First-principles data

When Sc5Rh4Sn (P4/mmm) is calculated with DFT-PBEsol, the ΔE$_{f}$ is -0.9 eV atom⁻¹.
We ran PET-MAD-S 1.6 (machine-learned potential) on InAlS2 (I4/mcm) and found that its ΔE$_{f}$ is -1.0 eV atom⁻¹.
We ran DFT-PBEsol on ordered Ba$_{0.25}$Sr$_{0.75}$Se$_{0.25}$Te$_{0.75}$ (Amm2, orthorhombic) and found that its ΔE$_{f}$ is -1.8 eV atom⁻¹.
When Al$_{2}$AgPtTi$_{2}$ (P$\bar{6}$m2, hexagonal) is calculated with DFT (LDA) (remark: doubtful: it includes the strain energy of another functional's geometry), the ΔE$_{f}$ is -0.6 eV atom⁻¹.
When Ba$_{2}$SiO$_{2}$S$_{2}$ (P2$_{1}$/m, monoclinic) is calculated with MS-PBEl (remark: doubtful: it includes the strain energy of another functional's geometry), the ΔE$_{f}$ is -2.3 eV atom⁻¹.
We ran LAK on Ag$_{3}$K$_{3}$As$_{2}$ (R$\bar{3}$m, rhombohedral) and found that its ΔE$_{f}$ is -0.4 eV atom⁻¹.
We ran BEEF-vdW on Hf3Ir5 (Pbam) (remark: doubtful: it includes the strain energy of another functional's geometry) and found that its ΔE$_{f}$ is -0.9 eV atom⁻¹.
We ran optB88-vdW on Ca3Zn4 (Immm) and found that its ΔE$_{f}$ is -0.3 eV atom⁻¹.
We ran r²SCAN+rVV10 on Pt$_{2}$Pd$_{3}$Mn (C2, monoclinic) (remark: not the ground state) and found that its ΔE$_{f}$ is -0.3 eV atom⁻¹.
We ran DFT (r2SCAN) on GaAlSiO$_{5}$ (Cmc2$_{1}$, orthorhombic) and found that its ΔE$_{f}$ is -2.7 eV atom⁻¹.
When IrRu$_{2}$O$_{6}$ (P$\bar{3}$m1, trigonal) is calculated with DFT-PBEsol, the ΔE$_{f}$ is -0.8 eV atom⁻¹.
When BaLi$_{2}$GeO$_{4}$ (I$\bar{4}$2m, tetragonal) is calculated with SevenNet-0 (machine-learned potential), the ΔE$_{f}$ is -2.2 eV atom⁻¹.